{"formula": "MgZr(SO4)3", "sg": "R3c", "xc": "r²SCAN", "remark": "has imaginary modes", "ε_∞": 2.54, "ionic dielectric constant": 4.75, "index of refraction (n)": 1.60, "n_max − n_min": 0.020, "reflectance in the transparent region below the gap": 0.053, "optical polarizability [Å³ per formula unit]": 20.2}
{"formula": "Ba2CaAl2As4", "sg": "C2/m", "xc": "r2SCAN and r2SCAN+rVV10", "ε_∞": 8.96, "ionic dielectric constant": 7.77, "index of refraction (n)": 2.99, "n_max − n_min": 0.142, "reflectance in the transparent region below the gap": 0.249, "optical polarizability [Å³ per formula unit]": 41.7}
{"formula": "cubic Cs2AgSbCl6", "xc": "r2SCAN and r2SCAN+rVV10", "ε_∞": 4.21, "ionic dielectric constant": 6.33, "index of refraction (n)": 2.05, "n_max − n_min": 0.000, "reflectance in the transparent region below the gap": 0.119, "optical polarizability [Å³ per formula unit]": 36.9}
{"formula": "rhombohedral Sn2O3", "sg": "R-3, rhombohedral", "xc": "r2SCAN and r2SCAN+rVV10", "ε_∞": 4.37, "ionic dielectric constant": 4.87, "index of refraction (n)": 2.09, "n_max − n_min": 0.098, "reflectance in the transparent region below the gap": 0.124, "optical polarizability [Å³ per formula unit]": 10.6}
{"formula": "NaHf2(AsO4)3", "sg": "R-3c", "xc": "HSE", "ε_∞": 2.80, "index of refraction (n)": 1.67, "n_max − n_min": 0.018, "reflectance in the transparent region below the gap": 0.063, "optical polarizability [Å³ per formula unit]": 24.9}
{"formula": "hexagonal CeHSe", "sg": "P63/mmc, hexagonal", "xc": "HSE", "ε_∞": 7.38, "index of refraction (n)": 2.72, "n_max − n_min": 0.012, "reflectance in the transparent region below the gap": 0.213, "optical polarizability [Å³ per formula unit]": 9.27}
{"formula": "orthorhombic Mg3WN4", "sg": "Pmn21, orthorhombic", "xc": "r²SCAN", "ε_∞": 4.57, "ionic dielectric constant": 4.23, "index of refraction (n)": 2.14, "n_max − n_min": 0.078, "reflectance in the transparent region below the gap": 0.131, "optical polarizability [Å³ per formula unit]": 13.3}
{"formula": "cubic Zn3Sb4O6F6", "sg": "I-43m, cubic", "xc": "r²SCAN", "remark": "has imaginary modes", "ε_∞": 3.48, "index of refraction (n)": 1.86, "n_max − n_min": 0.000, "reflectance in the transparent region below the gap": 0.091, "optical polarizability [Å³ per formula unit]": 29.4, "maximum polar-mode LO frequency ω_LO [1/cm]": 770}